DFT results

With vdW-DF, we obtain for Al2TiLa3O9 (No. 123) (remark: doubtful: it includes the strain energy of another functional's geometry) a ΔHf of -3.4 eV per atom.
Calculations on Sn2CGe (No. 31) with PET-MAD-S 1.6 (machine-learned potential) yield a ΔHf of 0.5 eV per atom.